Simulation summary

Task: estimate the DFT-HSE06 result for vanadium (V, which isn't a vacancy) on Si's site next to interstitial F in 4H-SiC [P63mc] (4H polytype, charge -1, spin 1/2, on the hexagonal site of Si, about Cs symmetry, nucleus: Si with 4 C at 1.85 to 1.90 Å, 3.1 Å from the atom with the most spin, mean of 2 alike) (remark: a mean over unlike nuclei or directions; the isotropic part lacks core polarization).
Answer: isotropic hyperfine interaction with the ²⁹Si nucleus -24.6 MHz and ²⁹Si anisotropic hyperfine parameter b (with A∥ = a + 2b) -1.59 MHz